DFT results

amorphous form of In2O3, O atom (bonded to 3 In at 2.07 to 2.11 Å) (the higher in coupling of 2 such), pristine, quenched model 7 by LAK on r2SCAN geometries (remark: such values missed their lab check; a learned potential made the glass) → electric quadrupole coupling constant C_Q of the O-17 nucleus 4.38 MHz
O diffusion along the Σ17 (530)[001] symmetric tilt grain boundary in bcc Mo by RPBE (remark: the same calculation in r2SCAN missed its lab check) → energy of substitutional O relative to the lowest-energy O configuration there 0.86 eV, energy of interstitial O above the most favourable O configuration there 0.00 eV
extra Sc atom in porous OSG (SiCOH) with CH3:Si = 2:3, q = +1, mean over supercells by r2SCAN (remark: the glass is a bond-switching model) → atoms-in-molecules charge of Sc in the pre-migration state 2.04 e, initial-state total magnetic moment for migration 0.0 μ_B, Sc nearest-neighbor distance before migration 1.90 Å, host strain energy at the start of the migration path 8.75 eV
amorphous In-Ga-Zn oxide (In:Ga:Zn = 1:1:4), Ga atom (bonded to 4 O; 3.94 Å from the defect) at an O vacancy with one H 3.0 Å away (charge -1; as H on metal; the missing O was bonded to 1 In and 2 Zn; the metals nearest to the vacant site are In at 1.5 Å, Zn at 1.7 Å, Zn at 2.6 Å, Ga at 3.1 Å and Zn at 3.1 Å) by r2SCAN (remark: not checked against measurements; a learned potential made the glass; metals trap two of the electrons, and in HSE06 such forms are almost never as stable as charge +1; without the cell's charged background, about 0.2 eV higher per unit of positive charge; with the core hole its sign may differ) → initial-state ΔBE(Ga 1s) vs. the Ga mean in the defect-free film 0.39 eV, change in the atom's initial-state Ga 1s binding energy on introducing the defect -0.38 eV
isomerization of the cyclic adsorbate cyclo[C(CH3)(O)CHCCCH]* to ring-opened CH3C(O)CHCCCH* on Rh(100) by harmonic transition-state theory on RPBE//rev-vdW-DF2 → base-10 logarithm of the forward reaction rate constant in s⁻¹ at 200 °C 4.2, base-10 logarithm of the forward reaction rate constant in s⁻¹ at 300 °C 5.9, base-10 logarithm of the forward reaction rate constant in s⁻¹ at 400 °C 7.1, log10 k_r (s⁻¹) for the reverse reaction at 300 °C -1.8
pristine cobalt (0001) substrate, Cl atom (bonded to Al, and to 2 Co of the surface) of intact adsorbed AlMe2Cl, 1.19 nm⁻² coverage by RPBE ΔSCF on r2SCAN+rVV10 geometries (remark: its lab check passed, but had no case like this; partly dissociated, with a bond stretched by over 18%; at best metastable, as a reacted form is lower) → Cl 2p3/2 BE (vs. E_F, one-point calibration to experiment) 198.80 eV
molybdenite (MoS2) (P63/mmc), chlorine on the sulfur site by DD-RSH-CAM (remark: this method missed its lab check) → lowest value of q among the stable charge states 0.00 e
Mo segregant at the N-terminated Cu(111)/TiN(111) coincidence interface, 0.66 nm² of interface per solute atom, surface cell ratio 4:3, relative rotation 30°, residual TiN strain -2.4% / -2.4% by r2SCAN (remark: this method missed its lab check; an idealized interface, with no sites tried inside the TiN; the two sides sheared, so it depends on the coverage) → Rice-Wang embrittlement energy per solute atom, signed negative for embrittlers and positive for cohesion enhancers, solute ending up on the TiN fracture surface -1.06 eV, change in ideal work of separation per unit area on solute segregation, solute remaining on the TiN surface -0.26 J/m2
reconstructed clean β-Si3N4(0001) surface after adsorption of 4.0 Cl/nm², cell area 1.50 nm² by r2SCAN+rVV10 (remark: a rebuilt layer, which a real surface needn't reach; from a provisional projection) → arithmetic mean of the Cl-Si ICOHP over added Cl atoms bonded to 1 Si -7.97 eV, mean chlorine–silicon bond order (ICOBI) for added chlorine bound to 1 Si 0.90
bare Si0.5Ge0.5(100) slab with surface dimers buckled in a p(2 × 2) pattern, Cl atom (bonded to Si of the surface; one of 2 alike) of reacted Cl2 (split into 2 × Cl (on Si)), 0.82 nm⁻² coverage by r2SCAN+rVV10 (remark: one random arrangement of the alloy; other products may be lower) → chlorine–silicon bond distance to the surface 2.09 Å, z coordinate relative to the highest non-hydrogen atom of the slab without adsorbate 1.4 Å
bare Ru(0001), ordered monolayer of the phosphonic acid C6H6F9O3P (R-PO(OH)2 → RPO3H* + ½ H2, R = 1H,1H,2H,2H-perfluorohexyl) by r2SCAN+rVV10 on rev-vdW-DF2 geometries (remark: not checked against measurements; a small difference, which magnifies errors) → energy change per molecule added on taking the packing density from 2.27 to 2.65 per nm² (negative if energy is released) -4.1 eV, energy change per molecule added on taking the packing density from 2.65 to 3.17 per nm² (negative if energy is released) -4.1 eV
single Zr atom on freestanding 1H-phase MoSe2 monolayer with both Se atoms removed from each of two neighbouring columns by RPBE on r2SCAN+rVV10 geometries (remark: the same calculation in r2SCAN+rVV10 missed its lab check) → E_TS − E_free atom for penetration through the sheet -5.15 eV, energy at the through-sheet saddle point with respect to an adatom on the defect-free sheet -3.27 eV
fluorinated ZnO(10-10) (wurtzite) with F at 11.9 per nm², Cl atom (in BCl2; bonded to B; one of 2 alike) of reacted BCl3 (split into BCl2 (on O) and Cl (on Zn)), 0.75 nm⁻² coverage by HSE06 ΔSCF on r2SCAN+rVV10 geometries (remark: not checked against measurements; the surface is metastable, as it has a lower form; other products may be lower) → Cl 2p3/2 binding energy shift relative to Cl bonded to B in gas-phase BCl3 -0.38 eV
wurtzite AlN (P63mc), Ca on Al's site next to Si on Al's site, charge +1, spin 1/2, about C1 symmetry, nucleus: N with 3 Al at 1.90 to 1.94 Å and 1 Ca at 2.22 Å, with the most spin by HSE06 → isotropic part of the nitrogen-14 hyperfine tensor 23.8 MHz, axial part b of the ¹⁴N hyperfine interaction (A∥ = a_iso + 2b) 35.8 MHz, ¹⁴N nuclear quadrupole coupling constant 5.12 MHz, η_EFG 0.01, N↑ − N↓ in the atom's Voronoi cell 0.753 electrons, net s-electron spin within the atom's projector augmented-wave sphere 0.018 electrons
chlorine-terminated silicon (111) with one chlorine atom on each outermost silicon atom, surface Si atom (bonded to 3 Si, and to O of the adsorbate; 2.8 Å below the adsorbate-free surface's top heavy atom) beside reacted H2O2 (split into H2O (with no bond to the surface) and O (on Si)), 0.87 nm⁻² coverage by r2SCAN ΔSCF on r2SCAN+rVV10 geometries (remark: other products may be lower) → Si 2p3/2 core ionization energy (relative to the vacuum level of the surface with no adsorbate, calibrated using one experimental peak) 105.53 eV, binding energy offset of the silicon 2p3/2 photoemission peak from the substrate's own peak 0.46 eV, Si 2p3/2 CLS in the initial-state approximation, relative to the substrate peak 0.08 eV, final-state term of ΔE_B(Si 2p3/2) relative to the substrate peak 0.38 eV
amorphous InGaO_x (In/Ga = 1/1), O atom (bonded to 4 In; 3.54 Å from the defect) at interstitial H (charge +1; as a hydroxyl; nearest metals Ga at 2.4 Å, In at 2.6 Å, In at 2.6 Å, In at 2.7 Å and In at 2.9 Å) by LAK on r2SCAN geometries (remark: such values missed their lab check; a learned potential made the glass) → electric quadrupole coupling constant C_Q of the O-17 nucleus 1.52 MHz